Calculated properties

| Formula | Symmetry | Case | Method | Remark | Result | experiment |
|---|---|---|---|---|---|---|
| I adatom on a freestanding 2H-MoTe₂ monolayer | - | - | r2SCAN+rVV10 with spin–orbit coupling | such values missed their lab check | transition level above valence band (+1/0) -0.09 eV; transition level below conduction band (+1/0) 1.13 eV; transition level relative to the vacuum level (+1/0) -5.04 eV; transition level above valence band (0/-1) 0.53 eV; transition level below conduction band (0/-1) 0.51 eV; transition level relative to the vacuum level (0/-1) -4.42 eV | - |
| zinc(II) oxide | - | Si–H defect pair (Si_Zn–Hᵢ), total magnetic moment 1 μB for q = +2 and 0 μB for q = +1 | HSE | one charge is never the lowest (negative U); the pair isn't bound at some charges | transition level above valence band (+2/+1) 1.11 eV; transition level below conduction band (+2/+1) 1.44 eV | - |
| tetragonal PTO | P4mm | Re on the Ti site | r2SCAN with HSE06 band edges | spin-orbit coupling matters here, and is left out; less sure for a partly filled d or f shell; the host's gap is unsure | transition level above valence band (+3/+2) 1.22 eV; transition level below conduction band (+3/+2) 1.83 eV; transition level above valence band (+2/+1) 1.58 eV; transition level below conduction band (+2/+1) 1.47 eV; transition level above valence band (+1/0) 1.82 eV; transition level below conduction band (+1/0) 1.23 eV | - |
| Ge4SeS3 | P-1 | interstitial B, an ordered alloy | G0W0@r2SCAN + r2SCAN+rVV10 relaxation energies | a lower state may be missing; not converged with the cell's size; not checked against measurements | transition level above valence band (-2/-3) 1.28 eV | - |
| α-quartz silicon dioxide | - | P–O defect pair (P_Si–Oᵢ), overall spin moment 0 μB when the defect charge is +1, 1 μB when it is 0, metastable arrangement when it is 0 | r²SCAN | this method missed its lab check | transition level above valence band (+1/0) 1.74 eV; transition level below conduction band (+1/0) 4.86 eV | - |
| rutile SnO2 | P42/mnm | Be on Sn's site | HSE | the host's gap may be too narrow | transition level above valence band (+2/+1) 1.01 eV | - |
| α-NbO2 | I41/a | P on O's site, on the 16f site with 3 Nb neighbours at a mean 2.04 Å | r2SCAN with HSE06 band edges | a charge may not be stable; the carriers probably lie mostly on the host's atoms; this method missed its lab check | transition level above valence band (+1/0) 0.96 eV; transition level below conduction band (+1/0) 0.54 eV | - |
| InAl7N8 | Cm | Na on Al's site, an ordered alloy, on the 2a site with 4 N neighbours at a mean 1.91 Å | DD-RSH-CAM | a charge may not be stable | transition level above valence band (+4/+1) 0.20 eV; transition level below conduction band (+4/+1) 5.01 eV | - |
| monoclinic IGZO | P2/m | Al–vacancy defect pair (Al_Zn–V_Ga), ordered cations, spin moment of 1 μB in the +1 charge state and 0 μB in the 0 charge state | HSE | one charge is never the lowest (negative U) | transition level above valence band (+1/0) 1.64 eV; transition level below conduction band (+1/0) 1.38 eV | - |
| rutile germania | - | Os on the Ge site, total magnetic moment 3 μB for q = +1 and 2 μB for q = 0 | r²SCAN | the spin is unsure; this method missed its lab check | transition level above valence band (+1/0) 0.96 eV; transition level below conduction band (+1/0) 1.54 eV | - |
| sphalerite (zinc sulphide) | - | Cr on the Zn site, lowest-energy structure taken separately for each charge | HSE | not checked against measurements | transition level above valence band (+1/0) 0.85 eV; pressure coefficient of the transition level's height above the valence band (+1/0) 2 meV/GPa; pressure coefficient of the transition level's depth below the conduction band (+1/0) 61 meV/GPa | ZnS (phase not stated): defect level above the valence band 1 eV (for Cr, donor (0/+), substitutional on cation site) |
| cubic ordered Mg₀.₇₅Cd₀.₂₅Te | P4̄3m | Sn on the Te site, ordered alloy | HSE | spin-orbit coupling matters here, and is left out; the host's gap may be too narrow | transition level above valence band (+4/+2) 0.46 eV; transition level below conduction band (+4/+2) 2.29 eV; transition level above valence band (+2/0) 1.00 eV; transition level below conduction band (+2/0) 1.75 eV; transition level above valence band (0/-1) 1.70 eV; transition level below conduction band (0/-1) 1.05 eV | - |